Pt2AuZn3 (P4/mmm) by HSE06 => average volume per atom 14.9 Å³/atom